Calculated properties

a collision-limit estimate on r2SCAN-D4//PBE0-D3(BJ) predicts that the gas-phase reaction GaMe2(NH2) → GaMe(NH2) + Me (remark: not checked against measurements) has a maximum possible log10 k∞ at 200 °C, k∞ in s⁻¹ of -14.3, a maximum possible log10 k∞ at 300 °C, k∞ in s⁻¹ of -8.6 and a maximum possible log10 k∞ at 400 °C, k∞ in s⁻¹ of -4.6.
a collision-limit estimate on ωB97M-V//PBE0-D3(BJ) predicts that the gas-phase reaction SnH3Br → SnH2Br + H (remark: not checked against measurements) has a maximum possible log10 k∞ at 200 °C, k∞ in s⁻¹ of -16.9, a maximum possible log10 k∞ at 300 °C, k∞ in s⁻¹ of -10.9 and a maximum possible log10 k∞ at 400 °C, k∞ in s⁻¹ of -6.7.
a collision-limit estimate on ωB97M-V//PBE0-D3(BJ) gives the gas-phase reaction Si(OMe)3(StBu) → Si(OMe)3 + StBu (remark: not checked against measurements) a maximum possible log10 k∞ at 200 °C, k∞ in s⁻¹ of -24.4, a maximum possible log10 k∞ at 300 °C, k∞ in s⁻¹ of -16.6 and a maximum possible log10 k∞ at 400 °C, k∞ in s⁻¹ of -11.2.
a collision-limit estimate on ωB97M-V//PBE0-D3(BJ) gives the gas-phase reaction MgCp(NCO) → MgCp + NCO (remark: not checked against measurements) a maximum possible log10 k∞ at 200 °C, k∞ in s⁻¹ of -34.5, a maximum possible log10 k∞ at 300 °C, k∞ in s⁻¹ of -25.3 and a maximum possible log10 k∞ at 400 °C, k∞ in s⁻¹ of -18.8.
a collision-limit estimate on ωB97M-V//PBE0-D3(BJ) gives the gas-phase reaction [GaMe2(OMe)]2 → 2 GaMe2(OMe) (remark: not checked against measurements) a maximum possible log10 k∞ at 200 °C, k∞ in s⁻¹ of -0.5, a maximum possible log10 k∞ at 300 °C, k∞ in s⁻¹ of 3.0 and a maximum possible log10 k∞ at 400 °C, k∞ in s⁻¹ of 5.4.
a collision-limit estimate on CCSD(T)//PBE0-D3(BJ) predicts that the gas-phase reaction Rh(EtCp)(chd) → Rh(chd) + EtCp (chd: 1,3-cyclohexadiene) (remark: not checked against measurements; a structure keeps a stray imaginary mode) has a maximum possible log10 k∞ at 200 °C, k∞ in s⁻¹ of -30.9, a maximum possible log10 k∞ at 300 °C, k∞ in s⁻¹ of -21.8 and a maximum possible log10 k∞ at 400 °C, k∞ in s⁻¹ of -15.4.
a collision-limit estimate on CCSD(T)//PBE0-D3(BJ) predicts that the gas-phase reaction ReCp(CO)2(PMe3) → ReCp(CO)2 + PMe3 (remark: not checked against measurements) has a maximum possible log10 k∞ at 200 °C, k∞ in s⁻¹ of -13.4, a maximum possible log10 k∞ at 300 °C, k∞ in s⁻¹ of -7.7 and a maximum possible log10 k∞ at 400 °C, k∞ in s⁻¹ of -3.7.
a collision-limit estimate on r2SCAN-D4//PBE0-D3(BJ) gives the gas-phase reaction TiMe → Ti + Me (remark: not checked against measurements; a ground state's spin is unsure) a maximum possible log10 k∞ at 200 °C, k∞ in s⁻¹ of -13.2, a maximum possible log10 k∞ at 300 °C, k∞ in s⁻¹ of -8.2 and a maximum possible log10 k∞ at 400 °C, k∞ in s⁻¹ of -4.6.
a collision-limit estimate on r2SCAN-D4//PBE0-D3(BJ) gives the gas-phase reaction InH2(tBu) → InH2 + tBu (remark: not checked against measurements) a maximum possible log10 k∞ at 200 °C, k∞ in s⁻¹ of -2.0, a maximum possible log10 k∞ at 300 °C, k∞ in s⁻¹ of 1.5 and a maximum possible log10 k∞ at 400 °C, k∞ in s⁻¹ of 3.9.
a collision-limit estimate on PBE0-D3(BJ) predicts that the gas-phase reaction [LiF]2 → 2 LiF (remark: not checked against measurements) has a maximum possible log10 k∞ at 200 °C, k∞ in s⁻¹ of -10.9, a maximum possible log10 k∞ at 300 °C, k∞ in s⁻¹ of -6.1 and a maximum possible log10 k∞ at 400 °C, k∞ in s⁻¹ of -2.7.
a collision-limit estimate on PBE0-D3(BJ) gives the gas-phase reaction HfH3 → HfH2 + H (remark: not checked against measurements) a maximum possible log10 k∞ at 200 °C, k∞ in s⁻¹ of -18.0, a maximum possible log10 k∞ at 300 °C, k∞ in s⁻¹ of -12.1 and a maximum possible log10 k∞ at 400 °C, k∞ in s⁻¹ of -8.0.
a collision-limit estimate on r2SCAN-D4//PBE0-D3(BJ) gives the gas-phase reaction NHBr2 → NHBr + Br (remark: not checked against measurements) a maximum possible log10 k∞ at 200 °C, k∞ in s⁻¹ of -0.2, a maximum possible log10 k∞ at 300 °C, k∞ in s⁻¹ of 2.7 and a maximum possible log10 k∞ at 400 °C, k∞ in s⁻¹ of 4.7.
a collision-limit estimate on CCSD(T)//PBE0-D3(BJ) gives the gas-phase reaction Ge(NHMe)4 → Ge(NHMe)3 + NHMe (remark: not checked against measurements) a maximum possible log10 k∞ at 200 °C, k∞ in s⁻¹ of -18.1, a maximum possible log10 k∞ at 300 °C, k∞ in s⁻¹ of -11.5 and a maximum possible log10 k∞ at 400 °C, k∞ in s⁻¹ of -6.8.
a collision-limit estimate on PBE0-D3(BJ) gives the gas-phase reaction NiCl2(NCMe) → NiCl2 + MeCN (NCMe: acetonitrile) (remark: not checked against measurements) a maximum possible log10 k∞ at 200 °C, k∞ in s⁻¹ of 5.4, a maximum possible log10 k∞ at 300 °C, k∞ in s⁻¹ of 7.1 and a maximum possible log10 k∞ at 400 °C, k∞ in s⁻¹ of 8.3.
a collision-limit estimate on ωB97M(2)//PBE0-D3(BJ) gives the gas-phase reaction AsH2(NMe2) → AsH2 + NMe2 (remark: not checked against measurements) a maximum possible log10 k∞ at 200 °C, k∞ in s⁻¹ of -7.1, a maximum possible log10 k∞ at 300 °C, k∞ in s⁻¹ of -2.7 and a maximum possible log10 k∞ at 400 °C, k∞ in s⁻¹ of 0.4.
a collision-limit estimate on ωB97M(2)//PBE0-D3(BJ) gives the gas-phase reaction CdMe2 → CdMe + Me (remark: not checked against measurements) a maximum possible log10 k∞ at 200 °C, k∞ in s⁻¹ of -11.3, a maximum possible log10 k∞ at 300 °C, k∞ in s⁻¹ of -6.2 and a maximum possible log10 k∞ at 400 °C, k∞ in s⁻¹ of -2.5.
a collision-limit estimate on ωB97M-V//PBE0-D3(BJ) gives the gas-phase reaction GeH3F → GeH2F + H (remark: not checked against measurements) a maximum possible log10 k∞ at 200 °C, k∞ in s⁻¹ of -21.3, a maximum possible log10 k∞ at 300 °C, k∞ in s⁻¹ of -14.6 and a maximum possible log10 k∞ at 400 °C, k∞ in s⁻¹ of -9.8.
a collision-limit estimate on ωB97M(2)//PBE0-D3(BJ) gives the gas-phase reaction Ge(NH2)(NMe2)3 → Ge(NMe2)3 + NH2 (remark: not checked against measurements) a maximum possible log10 k∞ at 200 °C, k∞ in s⁻¹ of -21.6, a maximum possible log10 k∞ at 300 °C, k∞ in s⁻¹ of -14.5 and a maximum possible log10 k∞ at 400 °C, k∞ in s⁻¹ of -9.6.
a collision-limit estimate on r2SCAN-D4//PBE0-D3(BJ) gives the gas-phase reaction Pd(CO)2 → Pd(CO) + CO (remark: not checked against measurements) a maximum possible log10 k∞ at 200 °C, k∞ in s⁻¹ of -1.2, a maximum possible log10 k∞ at 300 °C, k∞ in s⁻¹ of 2.0 and a maximum possible log10 k∞ at 400 °C, k∞ in s⁻¹ of 4.1.
a collision-limit estimate on ωB97M-V//PBE0-D3(BJ) predicts that the gas-phase reaction NF2Cl → NF2 + Cl (remark: not checked against measurements) has a maximum possible log10 k∞ at 200 °C, k∞ in s⁻¹ of 0.4, a maximum possible log10 k∞ at 300 °C, k∞ in s⁻¹ of 3.2 and a maximum possible log10 k∞ at 400 °C, k∞ in s⁻¹ of 5.2.
a collision-limit estimate on PBE0-D3(BJ) gives the gas-phase reaction Ir(Me-amd)(CO)2 → Ir(CO)2 + Me-amd (Me-amd: N,N'-dimethylacetamidinato) (remark: not checked against measurements; spin-orbit coupling is treated only roughly) a maximum possible log10 k∞ at 200 °C, k∞ in s⁻¹ of -26.2, a maximum possible log10 k∞ at 300 °C, k∞ in s⁻¹ of -18.2 and a maximum possible log10 k∞ at 400 °C, k∞ in s⁻¹ of -12.6.
a collision-limit estimate on ωB97M-V//PBE0-D3(BJ) predicts that the gas-phase reaction AsBr2 → AsBr + Br (remark: not checked against measurements) has a maximum possible log10 k∞ at 200 °C, k∞ in s⁻¹ of -11.1, a maximum possible log10 k∞ at 300 °C, k∞ in s⁻¹ of -6.5 and a maximum possible log10 k∞ at 400 °C, k∞ in s⁻¹ of -3.2.
a collision-limit estimate on ωB97M(2)//PBE0-D3(BJ) predicts that the gas-phase reaction [WF5]2 → 2 WF5 (remark: not checked against measurements; a ground state's spin is unsure) has a maximum possible log10 k∞ at 200 °C, k∞ in s⁻¹ of 3.3, a maximum possible log10 k∞ at 300 °C, k∞ in s⁻¹ of 6.2 and a maximum possible log10 k∞ at 400 °C, k∞ in s⁻¹ of 8.2.
a collision-limit estimate on r2SCAN-D4//PBE0-D3(BJ) predicts that the gas-phase reaction SiCl(NMe2)3 → SiCl(NMe2)2 + NMe2 (remark: not checked against measurements) has a maximum possible log10 k∞ at 200 °C, k∞ in s⁻¹ of -20.8, a maximum possible log10 k∞ at 300 °C, k∞ in s⁻¹ of -13.6 and a maximum possible log10 k∞ at 400 °C, k∞ in s⁻¹ of -8.6.
a collision-limit estimate on CCSD(T)//PBE0-D3(BJ) predicts that the gas-phase reaction SnCl4(NHMe2) → SnCl4 + HNMe2 (remark: not checked against measurements) has a maximum possible log10 k∞ at 200 °C, k∞ in s⁻¹ of 9.3, a maximum possible log10 k∞ at 300 °C, k∞ in s⁻¹ of 10.8 and a maximum possible log10 k∞ at 400 °C, k∞ in s⁻¹ of 11.9.
a collision-limit estimate on PBE0-D3(BJ) gives the gas-phase reaction SeCl(SH) → SeCl + SH (remark: not checked against measurements) a maximum possible log10 k∞ at 200 °C, k∞ in s⁻¹ of -10.1, a maximum possible log10 k∞ at 300 °C, k∞ in s⁻¹ of -5.4 and a maximum possible log10 k∞ at 400 °C, k∞ in s⁻¹ of -2.2.
a collision-limit estimate on CCSD(T)//PBE0-D3(BJ) gives the gas-phase reaction Ir(MeCp)(C4H6) → Ir(C4H6) + MeCp (C4H6: butadiene) (remark: not checked against measurements) a maximum possible log10 k∞ at 200 °C, k∞ in s⁻¹ of -37.1, a maximum possible log10 k∞ at 300 °C, k∞ in s⁻¹ of -26.9 and a maximum possible log10 k∞ at 400 °C, k∞ in s⁻¹ of -19.8.
a collision-limit estimate on ωB97M-V//PBE0-D3(BJ) gives the gas-phase reaction MnBr → Mn + Br (remark: not checked against measurements) a maximum possible log10 k∞ at 200 °C, k∞ in s⁻¹ of -14.6, a maximum possible log10 k∞ at 300 °C, k∞ in s⁻¹ of -9.6 and a maximum possible log10 k∞ at 400 °C, k∞ in s⁻¹ of -6.1.
a collision-limit estimate on PBE0-D3(BJ) predicts that the gas-phase reaction Co(MeCp)(C4H6) → Co(MeCp) + butadiene (C4H6: butadiene) (remark: not checked against measurements) has a maximum possible log10 k∞ at 200 °C, k∞ in s⁻¹ of -5.6, a maximum possible log10 k∞ at 300 °C, k∞ in s⁻¹ of -1.0 and a maximum possible log10 k∞ at 400 °C, k∞ in s⁻¹ of 2.2.
a collision-limit estimate on CCSD(T)//PBE0-D3(BJ) predicts that the gas-phase reaction WF3(OH)3 → WF3(OH)2 + OH (remark: not checked against measurements) has a maximum possible log10 k∞ at 200 °C, k∞ in s⁻¹ of -21.2, a maximum possible log10 k∞ at 300 °C, k∞ in s⁻¹ of -14.3 and a maximum possible log10 k∞ at 400 °C, k∞ in s⁻¹ of -9.4.
a collision-limit estimate on ωB97M(2)//PBE0-D3(BJ) predicts that the gas-phase reaction ScCl → Sc + Cl (remark: not checked against measurements; a ground state's spin is unsure) has a maximum possible log10 k∞ at 200 °C, k∞ in s⁻¹ of -31.8, a maximum possible log10 k∞ at 300 °C, k∞ in s⁻¹ of -23.5 and a maximum possible log10 k∞ at 400 °C, k∞ in s⁻¹ of -17.7.
a collision-limit estimate on r2SCAN-D4//PBE0-D3(BJ) gives the gas-phase reaction WBr5 → WBr4 + Br (remark: not checked against measurements; spin-orbit coupling is treated only roughly) a maximum possible log10 k∞ at 200 °C, k∞ in s⁻¹ of -6.3, a maximum possible log10 k∞ at 300 °C, k∞ in s⁻¹ of -2.3 and a maximum possible log10 k∞ at 400 °C, k∞ in s⁻¹ of 0.4.